Relaxed structures from a DFT study of H on P's site in Ga3AlP4 (P-43m)

They can include metastable forms and reference structures, such as a clean host or a free molecule. Learned potentials proposed many of the starting structures, and made any amorphous part.

A periodic cell (Al6Ga18HP23), relaxed in r2SCAN:
48
Lattice="-5.4595 -5.4595 5.4595 -5.4595 5.4595 5.4595 -5.4595 0 -10.9189" pbc="T T T"
Al -5.593 0.119 -10.772
P -6.854 -1.378 -9.485
Ga -8.249 -0.112 -8.057
P -6.893 1.331 -6.775
P -9.507 -1.568 -6.611
Al -5.394 -0.015 -5.529
Al -10.891 -0.043 -5.436
Ga -8.199 2.765 -5.427
Ga -8.044 -3.112 -5.131
P -6.721 -1.394 -4.125
P -9.535 1.357 -4.092
H -10.772 -4.055 -4.024
Ga -11.132 -2.8 -2.784
Ga -8.125 -0.038 -2.795
Ga -13.656 0.047 -2.672
Ga -2.701 0.005 -2.743
Ga -10.853 2.766 -2.719
P -9.438 4.281 -1.576
P -9.508 -1.512 -1.531
P -12.178 1.344 -1.374
P -6.794 1.358 -1.403
P -4.035 -1.342 -1.348
P -15.048 -1.236 -1.228
Ga -8.132 -2.767 -0.051
Al -10.801 -0.083 -0.115
Ga -8.149 2.818 -0.113
Al -5.439 0.02 0.013
P -9.516 -4.101 1.331
P -12.184 -1.37 1.292
P -6.792 -1.381 1.349
P -9.487 1.377 1.268
P -6.789 4.114 1.351
P -4.094 1.351 1.453
Ga -13.492 0.321 2.346
Ga -10.882 -2.734 2.698
Ga -8.146 0.019 2.688
Ga -10.807 2.752 2.716
Ga -5.438 -2.72 2.777
Ga -5.45 2.787 2.791
P -12.19 1.388 4.044
P -6.851 -4.06 4.107
P -9.539 -1.352 4.066
P -6.788 1.353 4.113
Al -10.888 0.009 5.437
Ga -8.237 -2.728 5.473
Ga -8.164 2.718 5.474
P -6.903 -1.331 6.824
P -9.553 1.381 6.84

A periodic cell (Al6Ga18HP23, charge -2), relaxed in r2SCAN with forces of up to 0.43 eV/Å left:
48
Lattice="-5.4595 -5.4595 5.4595 -5.4595 5.4595 5.4595 -5.4595 0 -10.9189" pbc="T T T"
P -6.688 -1.179 -9.597
P -6.878 1.379 -6.81
Ga -8.551 -3.034 -5.552
Al -5.559 -0.05 -5.458
Ga -8.228 2.751 -5.482
Al -10.549 -4.804 -5.08
P -6.974 -1.503 -4.19
P -4.103 1.311 -4.107
P -9.577 1.376 -4.115
Ga -11.014 -3.053 -3.095
Ga -5.514 -2.727 -2.787
Ga -8.236 -0.075 -2.785
Ga -5.447 2.691 -2.759
Ga -10.938 2.76 -2.769
Ga -2.675 0.03 -2.688
P -9.656 -1.513 -1.54
P -4.111 -1.349 -1.388
P -6.854 1.336 -1.404
P -12.275 1.389 -1.425
P -9.569 4.059 -1.323
P -15.047 -1.178 -1.216
Ga -8.269 -2.737 -0.075
Al -10.928 -0.051 -0.125
Al -5.47 0.033 -0.004
Ga -8.188 2.71 0.009
P -12.227 -1.42 1.326
P -6.89 -1.347 1.302
P -9.583 1.333 1.32
P -4.106 1.425 1.371
P -6.806 4.112 1.369
H -14.562 0.503 1.76
Ga -5.52 -2.683 2.697
Ga -8.208 0.03 2.714
Ga -2.727 0.009 2.716
Ga -13.584 -0.165 2.767
Ga -5.414 2.838 2.809
P -4.145 -1.311 4.018
P -9.589 -1.342 4.063
P -12.308 1.349 4.068
P -6.837 1.422 4.078
P -6.766 -4.054 4.155
Ga -8.209 -2.685 5.416
Al -5.492 0.018 5.43
Al -10.911 0.044 5.456
Ga -8.123 2.839 5.486
P -6.892 -1.319 6.785
P -9.545 1.43 6.813
Ga -8.201 0.01 8.192

A periodic cell (Al6Ga18HP23, charge -1, atomic moments summing to 0.5 μB), relaxed in r2SCAN with forces of up to 0.17 eV/Å left:
48
Lattice="-5.4595 -5.4595 5.4595 -5.4595 5.4595 5.4595 -5.4595 0 -10.9189" pbc="T T T"
P -6.734 -1.222 -9.563
P -6.825 1.386 -6.871
Ga -8.464 -2.842 -5.467
Al -5.513 -0.015 -5.48
Ga -8.195 2.747 -5.502
Al -10.636 -4.991 -5.093
P -6.926 -1.422 -4.16
P -4.08 1.323 -4.106
P -9.572 1.394 -4.114
Ga -10.932 -2.932 -3.107
Ga -5.501 -2.725 -2.782
Ga -8.222 -0.022 -2.767
Ga -2.679 0.019 -2.689
Ga -10.955 2.748 -2.735
Ga -5.428 2.683 -2.749
P -9.636 -1.461 -1.53
P -4.12 -1.342 -1.38
P -12.334 1.391 -1.372
P -6.843 1.354 -1.386
P -9.566 4.04 -1.317
P -15.039 -1.19 -1.227
Ga -8.263 -2.734 -0.083
Al -10.938 -0.041 -0.1
Al -5.475 0.032 0.01
Ga -8.179 2.71 0.028
P -12.209 -1.444 1.325
P -6.885 -1.363 1.308
P -9.583 1.335 1.326
P -4.11 1.426 1.383
P -6.804 4.125 1.364
H -14.657 0.259 1.616
Ga -5.521 -2.703 2.702
Ga -13.603 -0.216 2.729
Ga -8.207 0.018 2.711
Ga -2.735 0.015 2.728
Ga -5.431 2.842 2.798
P -4.167 -1.311 4.041
P -12.343 1.345 4.02
P -9.579 -1.349 4.066
P -6.84 1.425 4.069
P -6.77 -4.067 4.168
Ga -8.207 -2.686 5.433
Al -10.927 0.044 5.426
Al -5.5 0.048 5.438
Ga -8.143 2.825 5.464
P -6.885 -1.301 6.786
P -9.559 1.428 6.798
Ga -8.22 0.024 8.191

A periodic cell (Al6Ga18HP23, charge +1, atomic moments summing to 0.4 μB), relaxed in r2SCAN:
48
Lattice="-5.4595 -5.4595 5.4595 -5.4595 5.4595 5.4595 -5.4595 0 -10.9189" pbc="T T T"
P -6.812 -1.332 -9.509
Ga -8.216 -0.022 -8.145
P -9.553 -1.413 -6.767
P -6.861 1.351 -6.792
Ga -8.06 -2.747 -5.486
Al -5.422 0.032 -5.46
Ga -8.206 2.755 -5.453
Al -10.904 0.002 -5.44
Al -10.962 -5.303 -5.32
P -6.762 -1.362 -4.1
P -9.525 1.366 -4.098
H -10.552 -4.045 -3.989
Ga -11.062 -2.791 -2.781
Ga -8.158 -0.013 -2.756
Ga -10.875 2.744 -2.756
Ga -13.646 0.027 -2.698
Ga -2.686 0.005 -2.705
P -9.533 -1.465 -1.477
P -12.205 1.36 -1.397
P -6.805 1.363 -1.379
P -9.526 4.133 -1.395
P -4.057 -1.344 -1.348
P -15.025 -1.236 -1.246
Al -10.84 -0.027 -0.073
Ga -8.169 -2.728 -0.01
Al -5.44 0.024 0.017
Ga -8.13 2.748 -0.003
P -12.196 -1.394 1.305
P -9.511 1.361 1.328
P -9.501 -4.092 1.37
P -6.806 -1.36 1.356
P -4.093 1.393 1.414
P -6.784 4.123 1.377
Ga -10.87 -2.748 2.737
Ga -5.453 -2.722 2.733
Ga -8.148 0.019 2.722
Ga -10.84 2.75 2.709
Ga -5.438 2.792 2.792
Ga -13.36 -0.151 2.864
P -6.819 -4.044 4.123
P -9.538 -1.342 4.081
P -12.202 1.414 4.105
P -6.791 1.38 4.112
Ga -8.218 -2.708 5.466
Al -10.864 0.013 5.478
Ga -8.148 2.751 5.467
P -6.859 -1.34 6.818
P -9.521 1.397 6.842

A periodic cell (Al6Ga18HP23, charge +2), relaxed in r2SCAN:
48
Lattice="-5.4595 -5.4595 5.4595 -5.4595 5.4595 5.4595 -5.4595 0 -10.9189" pbc="T T T"
P -6.841 1.309 -6.816
Ga -7.947 -2.515 -5.73
Al -10.908 0.004 -5.466
Ga -8.217 2.716 -5.471
Al -10.851 -5.406 -5.419
Al -5.417 0.01 -5.442
H -9.887 -4.438 -4.48
P -6.799 -1.382 -4.08
P -9.543 1.342 -4.105
P -4.053 1.335 -4.079
P -12.25 4.108 -4.107
Ga -10.906 2.72 -2.783
Ga -8.178 0.007 -2.749
Ga -2.688 -0.036 -2.711
Ga -5.421 2.686 -2.722
Ga -11.172 -2.514 -2.511
P -15.01 -1.359 -1.355
P -9.512 -1.382 -1.369
P -4.082 -1.376 -1.369
P -12.254 1.314 -1.408
P -6.812 1.341 -1.378
P -9.573 4.051 -1.352
Ga -8.18 -2.762 0.023
Al -10.88 0.01 0.01
Al -5.453 -0.023 -0.005
Ga -8.143 2.696 0.016
P -12.242 -1.415 1.319
P -6.815 -1.388 1.353
P -9.519 1.344 1.367
P -4.104 1.361 1.358
P -6.799 4.086 1.36
Ga -5.473 -2.775 2.699
Ga -8.161 -0.028 2.731
Ga -2.737 -0.014 2.674
Ga -10.863 2.702 2.721
Ga -5.458 2.723 2.737
Ga -13.393 -0.277 2.956
P -6.792 -4.111 4.105
P -9.54 -1.382 4.081
P -4.128 -1.374 4.059
P -12.258 1.371 4.094
P -6.81 1.351 4.09
Ga -8.204 -2.777 5.428
Ga -8.155 2.737 5.437
Al -10.879 -0.025 5.466
P -6.847 -1.371 6.776
P -9.531 1.377 6.798
Ga -8.228 -0.013 8.163

A periodic cell (Al6Ga18HP23, charge +2), relaxed in r2SCAN with forces of up to 0.11 eV/Å left:
48
Lattice="-5.4595 -5.4595 5.4595 -5.4595 5.4595 5.4595 -5.4595 0 -10.9189" pbc="T T T"
P -6.88 1.309 -6.806
Ga -7.959 -2.475 -5.742
Ga -8.259 2.714 -5.467
Al -5.449 0.018 -5.429
Al -10.88 5.45 -5.369
H -9.824 -4.681 -4.315
P -6.842 -1.361 -4.07
P -9.592 1.344 -4.101
P -4.091 1.341 -4.056
Ga -10.954 2.712 -2.766
Ga -8.232 0.017 -2.736
Ga -2.719 -0.026 -2.681
Ga -5.47 2.695 -2.709
Ga -11.238 -2.483 -2.476
P -6.871 -4.088 -1.386
P -9.559 -1.374 -1.352
P -4.128 -1.376 -1.36
P -12.312 1.314 -1.399
P -6.856 1.343 -1.368
P -9.623 4.053 -1.348
Ga -8.224 -2.766 0.03
Al -10.932 0.016 0.021
Al -5.497 -0.024 0.005
Ga -8.192 2.704 0.015
P -12.288 -1.417 1.32
P -6.861 -1.389 1.362
P -1.4 -1.383 1.369
P -9.569 1.353 1.373
P -4.152 1.364 1.369
P -6.855 4.094 1.364
Ga -5.52 -2.776 2.714
Ga -8.212 -0.027 2.733
Ga -2.779 -0.007 2.679
Ga -10.916 2.71 2.727
Ga -5.513 2.727 2.736
Ga -13.514 -0.236 2.885
P -9.583 -1.38 4.092
P -4.171 -1.368 4.066
P -6.86 1.35 4.09
P -4.139 4.085 4.106
P -6.801 -4.116 4.155
Ga -8.248 -2.777 5.442
Ga -8.215 2.718 5.441
Al -10.949 -0.024 5.453
Al -5.498 0.008 5.459
P -6.899 -1.36 6.788
P -9.599 1.37 6.801
Ga -8.295 -0.008 8.172

A periodic cell (Al6Ga18HP23, charge -1, atomic moments summing to 0.5 μB), relaxed in r2SCAN with forces of up to 0.10 eV/Å left:
48
Lattice="-5.4595 -5.4595 5.4595 -5.4595 5.4595 5.4595 -5.4595 0 -10.9189" pbc="T T T"
P -6.767 -1.295 -9.551
Ga -8.229 -0.1 -8.11
P -9.53 -1.527 -6.691
P -6.919 1.319 -6.748
Al -10.9 -0.051 -5.452
Al -5.481 -0.069 -5.479
Al -10.85 -5.211 -5.364
Ga -8.221 2.753 -5.418
Ga -8.282 -3.259 -5.208
P -6.853 -1.492 -4.143
P -9.567 1.35 -4.082
P -4.107 1.333 -4.116
H -10.747 -3.996 -3.953
Ga -8.168 -0.068 -2.788
Ga -5.463 2.722 -2.755
Ga -11.091 -2.851 -2.742
Ga -13.637 0.007 -2.701
Ga -2.721 -0.006 -2.74
Ga -10.894 2.767 -2.719
P -9.541 -1.499 -1.472
P -9.492 4.233 -1.5
P -4.063 -1.363 -1.358
P -12.212 1.331 -1.382
P -6.828 1.339 -1.399
P -15.041 -1.282 -1.284
Al -10.853 -0.078 -0.083
Ga -8.187 2.786 -0.086
Ga -8.165 -2.78 -0.031
Al -5.458 0.003 -0.001
P -12.245 -1.356 1.333
P -6.828 -1.375 1.349
P -9.529 1.365 1.301
P -4.101 1.339 1.413
P -6.804 4.094 1.353
Ga -13.613 0.318 2.442
Ga -5.458 -2.717 2.747
Ga -8.176 0.015 2.707
Ga -10.879 2.736 2.721
Ga -5.448 2.759 2.77
P -6.842 -4.081 4.081
P -9.552 -1.369 4.08
P -12.213 1.366 4.089
P -6.801 1.351 4.109
Ga -8.213 -2.749 5.457
Al -10.886 0.007 5.461
Ga -8.134 2.754 5.482
P -6.873 -1.371 6.821
P -9.527 1.384 6.838

A periodic cell (Al6Ga18HP23, charge -2), relaxed in r2SCAN with forces of up to 0.27 eV/Å left:
48
Lattice="-5.4595 -5.4595 5.4595 -5.4595 5.4595 5.4595 -5.4595 0 -10.9189" pbc="T T T"
P -6.694 -1.266 -9.515
Ga -8.145 0.03 -8.186
P -6.817 1.351 -6.778
Ga -8.113 -2.67 -5.646
Ga -8.138 2.746 -5.463
Al -10.91 0.019 -5.432
Al -5.419 -0.02 -5.445
H -9.228 -3.627 -5.066
Al -10.459 -5.032 -4.8
P -6.821 -1.395 -4.111
P -12.296 -1.326 -4.08
P -9.515 1.379 -4.093
Ga -10.954 -3.062 -3.038
Ga -8.197 -0.04 -2.727
Ga -10.869 2.734 -2.707
Ga -2.6 0.03 -2.636
P -9.594 -1.507 -1.505
P -4.064 -1.36 -1.352
P -12.215 1.338 -1.404
P -6.797 1.341 -1.356
P -9.505 4.06 -1.32
P -14.996 -1.2 -1.178
Ga -8.179 -2.759 -0.076
Al -10.879 -0.099 -0.055
Al -5.418 0.019 0.038
Ga -8.149 2.724 0.032
P -6.82 -1.382 1.343
P -9.534 1.325 1.342
P -9.47 -4.128 1.395
P -12.211 -1.414 1.374
P -4.053 1.434 1.391
P -6.758 4.108 1.393
Ga -13.91 -0.045 2.422
Ga -10.869 -2.763 2.716
Ga -8.161 0.004 2.726
Ga -10.92 2.691 2.73
Ga -5.47 -2.74 2.753
Ga -5.37 2.835 2.833
P -4.1 -1.294 4.038
P -12.365 1.289 3.971
P -9.536 -1.358 4.088
P -6.788 1.401 4.099
P -6.658 -4.11 4.262
Ga -8.133 -2.691 5.44
Al -10.93 0.038 5.41
Ga -8.097 2.805 5.502
P -9.538 1.403 6.808
Ga -8.202 0.001 8.203

A periodic cell (Al6Ga18HP23, charge -2), relaxed in r2SCAN with forces of up to 0.34 eV/Å left:
48
Lattice="-5.4595 -5.4595 5.4595 -5.4595 5.4595 5.4595 -5.4595 0 -10.9189" pbc="T T T"
Ga -8.179 -0.02 -8.175
P -6.855 1.31 -6.768
Ga -8.151 -2.701 -5.581
Al -10.938 -0.025 -5.424
Al -5.436 -0.046 -5.438
Ga -8.179 2.699 -5.449
H -9.271 -3.539 -4.874
Al -10.518 -5.104 -4.779
P -6.821 -1.412 -4.099
P -9.553 1.335 -4.072
P -4.023 1.3 -4.055
P -12.193 4.132 -4.037
Ga -10.993 -3.106 -3.032
Ga -8.216 -0.081 -2.718
Ga -10.913 2.679 -2.675
Ga -5.433 2.654 -2.733
Ga -2.62 -0.012 -2.623
P -9.617 -1.55 -1.501
P -12.271 1.299 -1.367
P -4.083 -1.407 -1.343
P -6.818 1.297 -1.346
P -9.538 4.016 -1.311
P -15.034 -1.247 -1.165
Ga -8.195 -2.795 -0.072
Al -10.912 -0.145 -0.052
Al -5.436 -0.025 0.046
Ga -8.171 2.684 0.037
P -9.559 1.282 1.34
P -12.238 -1.466 1.379
P -6.836 -1.423 1.354
P -4.08 1.393 1.403
P -6.785 4.069 1.401
Ga -13.941 -0.102 2.415
Ga -8.185 -0.035 2.728
Ga -10.938 2.652 2.733
Ga -5.487 -2.783 2.764
Ga -5.4 2.791 2.841
P -12.391 1.248 3.969
P -9.555 -1.401 4.091
P -4.125 -1.34 4.055
P -6.815 1.356 4.106
P -6.674 -4.15 4.283
Al -10.958 -0.008 5.411
Ga -8.16 -2.73 5.454
Ga -8.126 2.752 5.514
P -9.567 1.351 6.816
P -6.864 -1.367 6.852
Ga -8.233 -0.046 8.221

A periodic cell (Al12Ga36HP47, charge +2), relaxed in r2SCAN:
96
Lattice="5.4595 10.9189 5.4595 5.4595 5.4595 -10.9189 -5.4595 10.9189 -5.4595" pbc="T T T"
P 1.319 14.985 -12.28
Ga 2.743 13.629 -10.9
Al 0.009 16.392 -10.895
Ga 2.718 19.092 -10.882
P 4.06 9.571 -9.603
P 1.345 12.277 -9.568
P -1.376 15.014 -9.571
P 4.092 15.018 -9.56
P 4.088 20.472 -9.561
P 1.357 17.741 -9.54
Ga 2.708 10.947 -8.178
Ga 0.013 13.672 -8.21
Ga 5.458 13.659 -8.185
Ga 2.733 16.375 -8.183
Ga 5.453 19.103 -8.194
Ga 2.724 21.837 -8.194
Ga 5.433 24.543 -8.231
Ga 5.2 8.425 -7.969
P -1.359 12.246 -6.856
P 4.067 6.787 -6.823
P 1.355 9.555 -6.84
P 6.857 9.556 -6.831
P 4.101 12.284 -6.83
P 1.362 15.016 -6.824
P 6.825 15.022 -6.833
P 4.092 17.742 -6.831
P 1.364 20.473 -6.833
P 6.815 20.48 -6.838
P 4.089 23.206 -6.833
Ga -2.507 13.882 -5.721
Ga 2.715 8.212 -5.45
Al 0.029 10.932 -5.455
Al 5.46 10.937 -5.45
Ga 2.74 13.655 -5.471
Ga 8.196 13.667 -5.472
Al 0.013 16.395 -5.464
Al 5.447 16.37 -5.471
Ga 2.724 19.103 -5.472
Ga 8.155 19.082 -5.492
Al 5.44 21.828 -5.477
Al -5.407 10.984 -5.415
H -4.449 11.967 -4.467
P 1.356 6.819 -4.118
P -1.356 9.526 -4.144
P 4.101 9.558 -4.101
P 1.385 12.282 -4.107
P 6.837 12.296 -4.105
P -1.367 15.014 -4.066
P 4.09 15.013 -4.101
P 9.572 15.045 -4.112
P 6.805 17.744 -4.112
P 1.359 17.753 -4.088
P 4.085 20.47 -4.105
Ga 2.746 5.486 -2.757
Ga 8.156 16.361 -2.769
Ga 2.696 21.821 -2.768
Ga 0.023 8.17 -2.719
Ga 5.453 8.195 -2.723
Ga 2.74 10.916 -2.729
Ga 0.044 13.633 -2.747
Ga 5.451 13.644 -2.739
Ga 2.729 16.377 -2.739
Ga -0.009 19.124 -2.728
Ga 5.446 19.104 -2.744
Ga -2.477 10.647 -2.481
P 1.322 4.11 -1.405
P -1.369 6.82 -1.374
P 4.094 6.823 -1.365
P 1.364 9.559 -1.371
P -1.348 12.309 -1.354
P 4.093 12.283 -1.372
P 1.362 15.012 -1.375
P 6.818 15.011 -1.38
P -1.362 17.749 -1.366
P 4.091 17.746 -1.375
P 1.354 20.502 -1.354
Al 0.013 5.493 0.007
Ga 2.74 8.199 -0.007
Al 0.03 10.911 0.026
Al 5.452 10.91 -0.016
Ga 2.728 13.643 -0.01
Ga 8.178 13.645 -0.019
Al -0.01 16.365 -0.014
Al 5.447 16.369 -0.023
Ga 2.694 19.083 -0.031
P 6.812 12.283 1.34
P 1.355 17.731 1.348
P 1.362 6.851 1.357
P 4.09 9.562 1.362
P 1.374 12.291 1.37
P 4.087 15.019 1.35
Ga 2.72 5.508 2.716
Ga 2.74 10.92 2.736
Ga 5.432 13.622 2.691
Ga 2.722 16.372 2.717
P 4.112 12.286 4.107

A periodic cell (Al12Ga36HP47), relaxed in r2SCAN:
96
Lattice="5.4595 10.9189 5.4595 5.4595 5.4595 -10.9189 -5.4595 10.9189 -5.4595" pbc="T T T"
Ga 2.711 10.921 -13.631
Ga 0.007 13.68 -13.627
P 1.414 15.173 -12.453
P 4.097 12.265 -12.268
P 4.072 23.18 -12.268
Ga 2.71 13.729 -11.011
Ga 2.714 19.073 -10.954
Al 0.019 16.345 -10.944
Al 5.453 21.832 -10.899
Al 5.283 5.563 -10.794
H 5.554 6.85 -9.562
P 4.016 9.573 -9.603
P 1.338 12.336 -9.593
P 6.815 12.258 -9.557
P 4.081 15.014 -9.57
P 1.351 17.728 -9.564
P 6.801 17.736 -9.556
P 4.057 20.461 -9.575
P -1.367 14.998 -9.55
P 6.806 23.211 -9.538
Ga 5.229 8.111 -8.262
Ga 2.694 10.953 -8.21
Ga 5.441 13.629 -8.21
Ga -0.011 13.652 -8.166
Ga 2.721 16.37 -8.191
Ga 8.153 16.364 -8.193
Ga -0.003 19.085 -8.181
Ga 5.421 19.097 -8.2
Ga 2.716 21.833 -8.195
Ga -2.751 10.926 -8.128
P 6.777 9.422 -6.946
P 4.028 6.755 -6.798
P 1.396 9.523 -6.836
P -1.324 12.244 -6.793
P 4.086 12.268 -6.832
P 1.366 15.015 -6.807
P 6.793 14.998 -6.831
P 4.072 17.737 -6.814
P 9.487 17.76 -6.831
P 1.356 20.467 -6.815
P 6.757 20.49 -6.833
P 4.075 23.217 -6.825
Al 5.441 10.834 -5.524
Al 0.048 10.865 -5.47
Ga 8.147 13.618 -5.469
Al 5.433 16.361 -5.46
Ga 8.104 19.113 -5.483
Ga 2.706 8.147 -5.416
Ga -2.742 8.216 -5.42
Ga 2.724 13.631 -5.45
Al 0.006 16.368 -5.417
Ga 2.714 19.103 -5.437
Al 5.413 21.851 -5.441
Ga -2.637 13.282 -5.098
P -1.328 9.548 -4.093
P 4.088 9.526 -4.092
P 6.783 12.23 -4.132
P 1.364 12.272 -4.083
P -1.331 14.981 -4.051
P 4.077 15.005 -4.085
P 9.482 14.982 -4.062
P 6.783 17.732 -4.092
P 4.06 20.479 -4.06
P 1.37 6.747 -4.035
P 1.348 17.77 -4.035
Ga -2.666 11.247 -3.073
Ga 0.024 2.731 -2.659
Ga 0.001 8.164 -2.714
Ga 2.728 10.905 -2.724
Ga 5.428 13.605 -2.741
Ga 0.055 13.667 -2.67
Ga -2.739 16.338 -2.741
Ga 8.105 16.335 -2.709
Ga 2.737 16.388 -2.704
Ga 5.439 19.105 -2.714
Ga 2.732 5.357 -2.629
Ga -0.017 19.152 -2.646
P 1.372 9.532 -1.358
P -1.341 12.284 -1.379
P 4.102 6.797 -1.336
P 4.087 12.259 -1.345
P 1.405 15.027 -1.317
P 6.764 14.974 -1.347
P 4.082 17.759 -1.331
P 1.444 3.902 -1.174
P 1.312 20.584 -1.22
Al 0.025 5.405 -0.012
Ga 2.733 8.167 0.016
Al -0.003 10.904 -0.015
Al 5.457 10.905 0.024
Ga 2.749 13.635 0.039
Ga 8.166 13.634 0.021
Al 5.432 16.363 0.034
P 4.085 9.548 1.388
P 6.809 12.275 1.398
P 4.098 15.001 1.421

A periodic cell (Al12Ga36HP47, charge -2), relaxed in r2SCAN with forces of up to 0.10 eV/Å left:
96
Lattice="5.4595 10.9189 5.4595 5.4595 5.4595 -10.9189 -5.4595 10.9189 -5.4595" pbc="T T T"
Ga -0.019 13.685 -13.667
P 1.367 14.953 -12.221
Ga 2.674 19.091 -10.984
Ga 2.73 8.225 -10.945
Ga 2.739 13.599 -10.886
Al -0.022 16.362 -10.917
P 4.06 9.584 -9.558
P 1.342 12.264 -9.559
P 1.355 17.728 -9.556
P 4.06 20.45 -9.597
P -1.377 14.998 -9.55
P 4.104 14.994 -9.538
Ga 5.369 7.842 -8.527
Ga 2.757 5.43 -8.178
Ga -2.72 10.89 -8.16
Ga 2.721 10.92 -8.2
Ga 0.001 13.638 -8.194
Ga 5.494 13.64 -8.169
Ga 2.724 16.366 -8.184
Ga -0.005 19.094 -8.183
Ga 5.438 19.103 -8.215
Ga 2.724 21.835 -8.209
P 6.732 9.396 -6.983
P -1.328 12.271 -6.857
P 6.79 20.478 -6.855
P 4.062 6.809 -6.786
P 1.37 9.54 -6.838
P 4.106 12.269 -6.825
P 1.354 15.011 -6.812
P 6.862 15.023 -6.804
P 4.093 17.731 -6.825
P 1.362 20.47 -6.83
P 4.082 23.208 -6.844
Ga 2.725 8.179 -5.459
Al 5.502 10.844 -5.539
Al 0.001 10.903 -5.483
Ga -3.069 13.306 -5.548
Ga 2.734 13.634 -5.464
Al 5.474 16.376 -5.451
Ga 2.701 19.072 -5.457
Al 5.432 21.829 -5.476
Ga 8.302 13.724 -5.42
Al -0.079 16.304 -5.418
Al -5.056 11.593 -5.055
P 6.852 12.28 -4.156
P -1.52 14.857 -4.185
P 1.361 6.807 -4.119
P -1.299 9.491 -4.094
P 4.108 9.551 -4.107
P 1.362 12.267 -4.106
P 4.088 15.009 -4.097
P 9.71 15.183 -4.122
P 1.304 17.74 -4.067
P 6.845 17.74 -4.102
P 4.072 20.45 -4.114
H -3.667 11.431 -3.678
Ga -0.064 13.629 -2.784
Ga 5.462 13.612 -2.759
Ga 5.461 19.094 -2.751
Ga -0.029 2.765 -2.73
Ga 2.719 5.459 -2.741
Ga 0.033 8.139 -2.721
Ga -2.663 10.746 -2.666
Ga 2.735 10.906 -2.736
Ga -2.745 16.289 -2.745
Ga 2.708 16.375 -2.735
Ga 0.039 19.184 -2.616
P 1.359 4.125 -1.401
P -1.368 6.807 -1.368
P 4.093 6.808 -1.354
P 1.382 9.535 -1.355
P -1.368 12.241 -1.367
P 4.094 12.272 -1.367
P 1.323 14.99 -1.399
P 6.805 14.99 -1.387
P -1.376 17.73 -1.376
P 4.075 17.748 -1.379
P 1.338 20.642 -1.207
Al -0.008 5.439 -0.007
Ga 2.751 8.181 0.034
Al 0.015 10.902 0.015
Al 5.467 10.917 0.015
Ga 2.703 13.643 -0.02
Ga 8.167 13.634 0.003
Al -0.012 16.373 -0.012
Al 5.443 16.371 -0.027
Ga 2.712 19.142 -0.019
P 4.064 15.021 1.33
P 1.346 17.757 1.346
P 1.369 6.806 1.367
P 4.116 9.564 1.404
P 1.385 12.268 1.386
P 6.817 12.28 1.386
Ga 2.708 16.385 2.709
Ga 2.804 10.959 2.805
P 4.183 12.319 4.183

A periodic cell (Al12Ga36HP47, charge -1, atomic moments summing to 0.5 μB), relaxed in r2SCAN:
96
Lattice="5.4595 10.9189 5.4595 5.4595 5.4595 -10.9189 -5.4595 10.9189 -5.4595" pbc="T T T"
Al 0.298 16.856 -15.993
Ga 2.72 21.799 -13.649
P 4.092 23.209 -12.28
P 1.359 14.934 -12.209
Ga 2.682 19.095 -10.984
Ga 2.738 13.601 -10.869
Al -0.009 16.373 -10.927
Al 5.45 21.838 -10.923
P 4.054 9.592 -9.582
P -1.358 15.003 -9.552
P 1.354 17.739 -9.564
P 4.068 20.453 -9.597
P 6.81 23.215 -9.561
P 1.345 12.263 -9.529
P 6.827 12.285 -9.549
P 4.096 15.011 -9.539
P 6.826 17.732 -9.548
Ga 5.433 7.956 -8.543
Ga 2.747 5.449 -8.172
Ga -2.729 10.913 -8.153
Ga 2.727 10.914 -8.181
Ga -0.013 13.643 -8.162
Ga 5.481 13.655 -8.173
Ga 2.72 16.383 -8.184
Ga 0.003 19.106 -8.188
Ga 5.437 19.105 -8.208
Ga 2.723 21.83 -8.211
Ga 8.174 21.845 -8.198
Ga 5.441 24.581 -8.188
Ga 8.244 16.416 -8.132
P 6.756 9.424 -6.98
P 4.114 6.825 -6.841
P 1.366 9.548 -6.824
P -1.378 12.286 -6.798
P 4.103 12.28 -6.824
P 1.356 15.024 -6.806
P 6.852 15.03 -6.811
P 4.09 17.74 -6.816
P 1.36 20.48 -6.824
P 6.79 20.484 -6.848
P 4.078 23.197 -6.835
P 9.631 17.76 -6.736
Ga -2.738 8.212 -5.466
Ga 2.754 8.182 -5.48
Al -0.003 10.909 -5.462
Al 5.496 10.86 -5.536
Ga -2.982 13.497 -5.461
Ga 2.732 13.643 -5.46
Al 5.47 16.383 -5.451
Ga 8.18 19.134 -5.488
Al 5.438 21.834 -5.46
Ga 8.279 13.723 -5.432
Al -0.05 16.35 -5.42
Ga 2.712 19.098 -5.45
P 1.396 6.796 -4.117
P -1.278 9.465 -4.094
P 4.111 9.558 -4.108
P 1.361 12.277 -4.101
P 6.851 12.287 -4.149
P -1.47 14.928 -4.141
P 4.088 15.017 -4.098
P 9.677 15.15 -4.095
P 6.836 17.746 -4.096
P 1.323 17.768 -4.053
P 4.076 20.468 -4.089
H -3.743 11.213 -3.788
Ga -0.05 13.632 -2.764
Ga 5.46 13.625 -2.753
Ga -0.026 2.748 -2.721
Ga 2.75 5.457 -2.737
Ga 0.058 8.128 -2.721
Ga -2.68 10.685 -2.689
Ga 2.736 10.914 -2.737
Ga 2.711 16.374 -2.729
Ga 5.46 19.099 -2.736
Ga 0.028 19.196 -2.616
P 1.352 4.134 -1.401
P -1.363 6.816 -1.362
P 4.101 6.826 -1.357
P 1.381 9.542 -1.362
P -1.41 12.238 -1.41
P 4.1 12.275 -1.366
P 1.329 14.995 -1.382
P 6.81 14.999 -1.381
P 4.079 17.742 -1.369
P 1.347 20.641 -1.201
Al -0.005 5.46 -0.004
Ga 2.748 8.192 0.028
Al -0.008 10.908 -0.011
Al 5.464 10.922 0.019
Ga 2.714 13.642 -0.013
Ga 8.177 13.643 0.003
Al 5.451 16.37 -0.011
P 4.072 15.018 1.348
P 4.109 9.567 1.401
P 6.822 12.289 1.383
